At the r²SCAN level, a Zn atom (bonded to 4 O at 1.87 to 2.14 Å) in low-density amorphous structure of InGaZnO4 at 5.24 grams per cubic centimetre (defect-free, quenched sample 3) (remark: such values missed their lab check; a learned potential made the glass) shows a ⁶⁷Zn quadrupolar coupling constant C_Q of 29.7 MHz and a quadrupolar asymmetry of 0.19.